r2SCAN+rVV10 gives the reaction 1/2 I2(g) → I(surface) on initially clean Si(111)-(2×2) adatom–rest-atom surface after adsorption of 11.7 I atoms per nm² (A = 1.53 nm² per surface cell) (remark: this method missed its lab check on metals; a rebuilt layer, which a real surface needn't reach) a mean differential reaction energy over the range from zero to this coverage of -1.16 eV and an average ΔE of reaction over the coverage range from 10.4 per nm² to the present coverage of -0.14 eV.

PBE0-D3(BJ)/SMD//B3LYP-D4 with 12 explicit outer waters predicts that the aqueous equilibrium [Mn(C2H3O2)(H2O)4]⁺ + H2O ⇌ [Mn(C2H3O2)(OH)(H2O)4] + H⁺ (ligand, in any protonation state: acetate) (remark: the same calculation in ωB97M-V/SMD missed its lab check; the method's mean absolute error on like measurements is 2.2 log units; a structure keeps a stray imaginary mode) has a −log K_a at 25 °C of 7.9.

LAK on r2SCAN geometries gives an O atom (bonded to 3 In; to 2 In and 1 Ga without the defect; 2.27 Å from the defect) at an O vacancy (charge 0; the missing O was bonded to 2 In and 2 Ga; nearest metals Ga at 1.7 Å, Ga at 1.8 Å, In at 2.0 Å, In at 2.4 Å and In at 3.5 Å) in amorphous multicomponent oxide with In, Ga and Zn cations in a mole ratio of 3:2:1 (remark: such values missed their lab check; a learned potential made the glass; includes a lasting rearrangement of the glass) a NQCC C_Q for ¹⁷O of 5.13 MHz.

ωB97X-D3(BJ) gives the gas-phase oxidative addition Rh(C2H4)(acac) + HBr → RhH(C2H4)(acac)Br (acac: acetylacetonate) a Br–H distance in the product (broken bond) of 2.79 angstrom, a Mayer bond order (MBO) of the cleaved Br–H bond in the product of 0.02, a newly formed Rh–Br bond distance in the product of 2.41 angstrom, a Mayer bond order of the new Rh-Br bond in the product of 0.92, a newly formed Rh–H bond distance in the product of 1.48 angstrom and a Mayer bond order of the new Rh-H bond in the product of 0.93.

optB88-vdW on rev-vdW-DF2 geometries gives an ordered monolayer of the thiol C6H6S (R-SH → RS* + H*, R = phenyl, H* on a surface anion) on bare TiO2(110) in the rutile structure (molecules packed at 2.61 per nm², 1 to a cell) (remark: not checked against measurements; sensitive to the slab's thickness) a SAM formation energy per molecule vs the unfunctionalized surface and gas-phase precursor (negative if exothermic) of -1.30 eV.

optB86b-vdW on r2SCAN geometries predicts that Sn impurity in V2N [P-31m] (chemical potentials bounded by the elemental phases or spontaneous vacancy formation, competing compounds not considered) (remark: not checked against measurements) has a Q_int (equilibrium, V-rich, from the most stable site) of 5.06 eV and a Q_int (equilibrium, N-rich, from the most stable site) of 6.70 eV.

HSE06+D3(BJ) predicts that V_Mo in the near-interface region of amorphous SiO2 on a MoS2 monolayer (3.1 Å into the monolayer MoS2 from interface 2, at a site bonded to 6 S, Fermi level at the VBM of monolayer MoS2, against bcc Mo) (remark: one site in one model; a hybrid's energy for a metal is a doubtful reference; not checked against measurements) has a ΔH_f (q = -2) of 10.16 eV.

r2SCAN+rVV10 predicts that initially bare GaN(10-10), after adsorbing 9.1 HBr per nm² (0.99 nm² cell) (remark: a rebuilt layer, which a real surface needn't reach; from a provisional projection) has a bond-averaged Br-Ga ICOHP for added Br atoms with Ga coordination number 1 of -6.52 eV and an average Br–Ga ICOBI of added Br atoms coordinated to 1 Ga of 0.93.

r2SCAN+rVV10 on r2SCAN geometries gives (01-12) cleavage of TiSi2 [P6_222] (C40 structure, cleaved between planes 0.44 Å apart, 1 Si per surface cell in the outer layer of one face and 2 Si per cell on the other) (remark: not checked against measurements; r2SCAN probably overstates the clean faces' magnetism) a relaxed work of separation W_sep in the 1×1 surface cell (both surfaces combined) of 4.46 J/m^2, an unrelaxed cleavage energy (total for both faces) of 5.07 J/m^2 and a peak cohesive stress in unrelaxed cleavage, approximated by the stress at r2SCAN's peak-stress opening of 32.0 GPa.

binary-encounter-Bethe (BEB) theory on G0W0 levels//ωB97X-D3(BJ) predicts that gaseous TeH(iPr) (name: hydrido(isopropyl)tellurium) (remark: not checked against measurements) has a Maxwell-averaged electron ionisation rate coefficient ⟨σv⟩ at T_e = 2 eV of 9.2e-16 m³/s, a Maxwell-averaged electron ionisation rate coefficient ⟨σv⟩ at T_e = 3 eV of 5.5e-15 m³/s, a Maxwell-averaged electron ionisation rate coefficient ⟨σv⟩ at T_e = 5 eV of 2.8e-14 m³/s and a Maxwell-averaged electron ionisation rate coefficient ⟨σv⟩ at T_e = 10 eV of 1.2e-13 m³/s.

ωB97M-V//ωB97X-D3(BJ) predicts that the pre-reactive complex in the gas-phase reaction of Ga(C2H5)3 with CH3C(O)OH forming Ga(CH3C(O)O)(C2H5)2 and C2H6 (spin multiplicity 1) (remark: not checked against measurements) has an enthalpy relative to the separated reactants at 298 K of -59.3 kJ mol⁻¹.

HSE06 on r2SCAN geometries predicts that an In atom (with a share of the trapped electrons; neighbours O at 2.16, 2.27, 2.27 and 2.36 Å; nearest metal In at 3.04 Å; 1.6 Å from the defect) at an O vacancy with one H 2.3 Å away (charge -1; as H on metal; the missing O was bonded to 2 In and 1 Zn; the metals nearest to the vacant site are In at 1.6 Å, In at 1.8 Å, Zn at 2.3 Å, Zn at 2.8 Å and Zn at 3.3 Å) in amorphous multicomponent oxide with In, Ga and Zn cations in a mole ratio of 2:1:2 (remark: such values missed their lab check, which had only other elements; a learned potential made the glass; metals trap two of the electrons, and in HSE06 such forms are almost never as stable as charge +1) has a ¹¹⁵In NQCC (C_Q) of -157 MHz and an electric-field-gradient (EFG) asymmetry η of 0.48.

r²SCAN gives a Ga atom (bonded to 4 O; 3.79 Å from the defect) at interstitial H (charge -1; as a hydroxyl; nearest metals Ga at 2.5 Å, In at 2.7 Å, In at 2.8 Å, In at 3.0 Å and Ga at 3.0 Å) in amorphous multicomponent oxide with In, Ga and Zn cations in a mole ratio of 2:3:1 (remark: such values missed their lab check; a learned potential made the glass; it may ionize in a larger cell; metals trap two of the electrons, and in HSE06 such forms are almost never as stable as charge +1) a gallium-71 quadrupolar coupling C_Q of 26.4 MHz and an electric-field-gradient (EFG) asymmetry η of 0.80.

r2SCAN ΔSCF gives Rh_i in beta-Si3N4 (charge -3, atom: Si with 4 N at 1.82 to 1.93 Å and 1 Rh at 2.38 Å, 2.4 Å from the defect) (remark: such values missed their lab check; metastable, as the same atoms form a lower defect; the frozen core may make Si's shifts 10 to 20% too large) a ΔE_B(Si 2p) relative to the perfect crystal of -2.39 eV, an initial-state term of ΔE_B(Si 2p) (defective minus perfect crystal) of -1.80 eV and a ΔE_B(Si 2p) due to final-state effects (vs. the pristine host) of -0.59 eV.

r²SCAN predicts that a Ga atom (bonded to 4 O at 1.82 to 1.88 Å) in amorphous In-Ga oxide (In:Ga = 1:2) (defect-free, quenched sample 3) (remark: such values missed their lab check; a learned potential made the glass) has a gallium-71 quadrupolar coupling C_Q of -18.1 MHz and an electric-field-gradient (EFG) asymmetry η of 0.29.

rev-vdW-DF2 gives the reaction Ni(iPr-amd)2* → Ni(CH3CH(CH3)NC(CH2)NCH(CH3)CH3)(iPr-amd)* + H* on Ni/Si-terminated NiSi(111) precovered with 7.8 Ni per nm² (1.54 nm² cell, iPr-amd: N,N'-diisopropylacetamidinate) (remark: this method missed its lab check on clean surfaces' barriers; the surface itself rearranges; close to its periodic image, so may depend on the cell's size) an activation energy from the adsorbed reactant of 0.70 eV and an E_TS − E(gas-phase reactant) of -3.58 eV.